amorphous ternary oxide containing indium and zinc in a mole ratio of 5 to 1, O atom (bonded to 4 In; 3.80 Å from the defect) at interstitial H (charge +1; as a hydroxyl; nearest metals Zn at 2.4 Å, In at 2.7 Å, In at 2.8 Å, In at 3.0 Å and In at 3.5 Å)
functional: DFT-r2SCAN
remark: such values missed their lab check; a learned potential made the glass
quadrupole coupling C_Q of ¹⁷O: 2.73 MHz
field-gradient asymmetry η: 0.18

reactant complex of the gas-phase abstraction Rh(EtCp)(cod) + CH3 → Rh(cyclo[C(CH2CH2)CHCHCHCH])(cod) + CH4, doublet; cod: 1,5-cyclooctadiene
functional: ωB97M-V//ωB97X-D3(BJ)
remark: not checked against measurements
enthalpy at 298 K relative to the separated reactants: -3.3 kJ/mol

amorphous multicomponent oxide with In, Ga and Zn cations in a mole ratio of 2:1:2, O atom (bonded to 2 In, 1 Ga and 1 Zn; 3.81 Å from the defect) at interstitial H (charge -1; as a hydroxyl; nearest metals In at 2.7 Å, Zn at 2.7 Å, Zn at 2.7 Å, Ga at 2.9 Å and Zn at 3.0 Å)
functional: DFT-r2SCAN
remark: not checked against measurements; a learned potential made the glass; metals trap two of the electrons, and in HSE06 such forms are almost never as stable as charge +1; includes a lasting rearrangement of the glass; without the cell's charged background, about 0.2 eV higher per unit of positive charge; with the core hole its sign may differ
initial-state O 1s binding-energy shift (relative to its element's mean in the defect-free film): -0.05 eV
initial-state O 1s binding-energy shift (relative to the same atom without the defect): -0.10 eV

titanium aluminum carbide (Ti2AlC) (P6_3/mmc, hexagonal), Cr substitutional on Ti
functional: DFT-r2SCAN
remark: not checked against measurements
solution energy (against bulk Cr and bulk Ti): 1.53 eV

Si vacancy with N in place of C beside it near the interface of SiO2 on the polar faces of 4H-SiC, at a depth of 3.2 Å in 4H-SiC, measured from interface 1 between its Si face (0001) and SiO2
functional: TASK
remark: one site in one model; one charge is only metastable; the defect moves or rebonds away from this site; its rebonding leaves an atom further out short of a bond; a broken-symmetry spin state; the same calculation in HSE06 missed its lab check
transition level above valence band of 4H-SiC (+3/0): -0.07 eV

α-cristobalite SiO2(101) surface with 4.9 single silanol groups per nm², band of the bend of CH bonded to two C and Ru (mixed with the C-C stretch of CH bonded to two C and Ru; the highest in wavenumber of 3 such; 2 modes per cell) at the reacting site before the step O-Ru(EtCp)* + N2H4 → O-Ru(NHNH2)* + EtCpH (earlier: Ru(EtCp)(dmpd) binds at O-H and loses dmpd as Hdmpd; dmpd = 2,4-dimethylpentadienyl), supercell cross-section 1.6 nm²
functional: r2SCAN+rVV10
share of the named motion in the band: 46 %

bare Si(111), with adatoms and rest atoms (2×2), surface Si atom (bonded to 4 Si, and to O of the adsorbate; level with the adsorbate-free surface's top heavy atom) beside intact adsorbed EtOH, coverage 0.65 per nm²
functional: r2SCAN+rVV10
remark: the real surface's full reconstruction is left out
shortest bond length Si-Si: 2.42 Å
longest bond length Si-Si: 2.47 Å
bond length Si-O (to the adsorbate): 2.00 Å

bare monoclinic-phase ZrO2 (001) substrate, surface Zr atom (bonded to 6 O, and to S of the adsorbate; 1.1 Å below the adsorbate-free surface's top heavy atom) beside reacted EtSH (split into C2H5S (on Zr) and H (on O)), θ = 0.93 nm⁻²
functional: HSE06 ΔSCF on r2SCAN+rVV10 geometries
remark: its lab check passed, but had no case like this; the surface is metastable, as it has a lower form; other products may be lower; less sure for a transition metal in a compound
core-level Zr 3d5/2 binding-energy shift (relative to the substrate's own line): 0.12 eV

amorphous InGaZnO4 generated with a cooling rate of 3 K/ps, O atom (neighbours Ga at 1.83 Å (which has 4 O), Zn at 1.97 Å (5 O), In at 2.15 Å (5 O)), no defects, quench #6
functional: r2SCAN ΔSCF
remark: not checked against measurements; a learned potential made the glass
core-level O 1s binding-energy shift (relative to its element's mean in the defect-free film): -0.23 eV

β-Si3N4(0001) with 6.0 NH2 and 6.0 NH per nm², reaction CoCp(CO)2 → Co(C5H5)(CO)* + CO (neutral ligand's displacement), 1.50 nm² cell
functional: r2SCAN+rVV10
length of the new Co-N bond in the product: 1.99 Å

gaseous HfF(NH3), name: amminefluorohafnium
functional: binary-encounter-Bethe (BEB) theory on G0W0 levels//ωB97X-D3(BJ)
remark: not checked against measurements
total electron-impact ionization cross section at 50 eV: 11.5 Å²
total electron-impact ionization cross section at 70 eV: 11.5 Å²
total electron-impact ionization cross section at 100 eV: 10.9 Å²
total electron-impact ionization cross section at 200 eV: 8.47 Å²
total electron-impact ionization cross section at 500 eV: 4.97 Å²
total electron-impact ionization cross section at 1000 eV: 3.02 Å²

AlN(10-10), with one NH2 on each top Al and one H on each top N, band of the Al-N stretch of NH bonded to Al and Mo (mixed with the Mo-N stretch of NH bonded to Al and Mo; one mode per cell) at the reacting site after the step N-H* + MoO2Cl2 → N-MoO2Cl* + HCl, 0.9 nm² cell
functional: DFT-PBEsol
remark: the product may have lower forms
mean length of the stretching bonds: 1.854 Å

TiN (titanium nitride) (Fm-3m, cubic), cleavage through a sheet of Zr on Ti sites in the (100) plane, Zr sheet, 2.79 per nm² or 1 per 4 primitive cells of the plane, charge-balanced cell, separation between atomic planes 2.12 Å apart, outermost atoms Ti and N on either side
functional: DFT-r2SCAN
remark: not checked against measurements
change in the rigid work of separation per Zr atom (from the pure crystal's): -0.53 eV
peak traction (in rigid separation): 29.7 GPa
relative change in the peak traction (from the pure crystal's): -7.4 %

aqueous Si–Ge oxidation reaction between H2O2 and the SiF3–Ge(GeH3)3 molecular cluster model of SiGe, 1 M etchant, +3 explicit H2O, multi-step oxidation
functional: r2SCAN-D4/SMD//B3LYP-D4
remark: this method missed its lab check; ωB97M-V's barriers for Ge and SiGe are far above those from measured etch rates
Gibbs energy barrier at 25 °C (largest rise from the reactants or any minimum reached first): 28.4 kJ/mol
log10 of the Eyring rate per bond in s⁻¹ (25 °C, 1 mol/L of etchant): 7.8

Hf0.5Zr0.5O2 with the monoclinic P21/c structure and dual cation substitution by Sc (9.38%) and V (9.38%), σ = 0, single SQS configuration, Hf13Zr13Sc3V3O64
functional: DFT-PBEsol
remark: not checked against measurements
shortest edge of the pseudocubic cell: 5.080 Å
middle edge of the pseudocubic cell: 5.135 Å
longest edge of the pseudocubic cell: 5.304 Å

outward diffusion of N at the Si-terminated MnP-type RhSi(011) surface, axes b < a < c, the most weakly bound atom of an adsorbed layer of 5.1 N atoms/nm² (4 per cell), with the others left on the surface, from its most stable site up to 2.15 Å deep to that on the surface
functional: BEEF-vdW + harmonic transition-state theory on rescaled rev-vdW-DF2 geometries and vibrations
remark: not checked against measurements; the saddle leads to a state with another adatom moved
log10 of the rate constant in s⁻¹ (200 °C): 2.4
log10 of the rate constant in s⁻¹ (300 °C): 4.3
log10 of the rate constant in s⁻¹ (400 °C): 5.6

bare Cu(111) surface, C atom (in C6H6N; bonded to H and 2 C, and to Cu of the surface) of the adsorbed product of the step aniline → NHPh* + H* (aniline dissociates at a bond to H), θ = 1.14 nm⁻²
functional: r2SCAN ΔSCF on r2SCAN+rVV10 geometries
remark: not checked against measurements; the product may have lower forms
core-level C 1s binding-energy shift (relative to C bonded to H and 2 C in gaseous aniline, C-C 1.39 to 1.40 Å, after adding the adsorbate-free surface's work function): -0.74 eV
initial-state part of the C 1s shift (relative to C bonded to H and 2 C in gaseous aniline, C-C 1.39 to 1.40 Å, after adding the adsorbate-free surface's work function): 1.71 eV
final-state (screening) part of the C 1s shift (relative to C bonded to H and 2 C in gaseous aniline, C-C 1.39 to 1.40 Å, after adding the adsorbate-free surface's work function): -2.45 eV

the gas-phase addition MoO2Cl2 + SiH3N(CH3)2 → MoO(N(CH3)2)(SiH3O)Cl2
functional: ωB97M-V//ωB97X-D3(BJ)
remark: not checked against measurements
activation enthalpy at 298 K (from separated reactants, singlet path): 12.0 kJ/mol

an N vacancy with added H near the interface of Si3N4 on the polar faces of GaN, 6.0 Å into the GaN from interface 2, the N face, (000-1), of GaN against Si3N4
functional: TASK
remark: one site in one model; the passivant doesn't stay bonded at the defect; the same calculation in HSE06 missed its lab check
transition level above valence band of GaN (+2/0): 1.76 eV

ordered Hf0.5Zr0.5O2 (Pc, monoclinic), Al–W complex (Al_Zr–W_Hf), polar orthorhombic phase, Hf and Zr in alternate (001) planes, charge -3, spin 1, about C1 symmetry, nucleus: O with 1 Al at 1.83 Å, 1 W at 2.09 Å and 1 Zr at 2.12 Å, 2.09 Å from the atom with the most spin
functional: r2SCAN on HSE06 geometries
net spin on the atom (in its Voronoi cell): 0.107 electrons

cubic Y2O3 (Ia-3), Al on Y's site next to Zr on Y's site, in its lowest form at each charge
functional: DFT-r2SCAN
remark: not checked against measurements
relaxation volume (charge 0): -13.8 Å³

reaction 5 Sc(N(CH3)2)3(g) + 9/2 SiCl4(g) → Sc5Si3(s) + 11 CH3NCH2(g) + 3/2 SiCl2(g) + 4 HCN(g) + 4 CH4(g) + 15 HCl(g)
functional: RPBE//rev-vdW-DF2
remark: this method missed its lab check, putting depositions too far uphill
electronic reaction energy: 25.93 eV
reaction free energy with each gas at 1 bar (200 °C): 5.13 eV
reaction free energy with each gas at 1 bar (300 °C): 1.36 eV
reaction free energy with each gas at 1 bar (400 °C): -2.41 eV

Si2N2O (disilicon dinitride oxide) (Cmc2_1, orthorhombic), Al–Al complex (Al_Si–Al_Si), ground-state configuration in each charge state
functional: DFT-HSE06
remark: the supercell may bias an open shell's anisotropy; a charge isn't stable at this strain; not checked against measurements
transition level above the valence band top at a hydrostatic volume change of +1.5% (+1/0): -0.025 eV
transition level above the valence band top at +2% biaxial strain in the (001) plane (+1/0): -0.045 eV
transition level above the valence band top at +1% strain under uniaxial stress along [100] (+1/0): -0.030 eV

gaseous Ga(OH2), name: aquagallium
functional: binary-encounter-Bethe (BEB) theory on G0W0 levels//ωB97X-D3(BJ)
remark: not checked against measurements
electron energy at the peak of the ionization cross section: 59 eV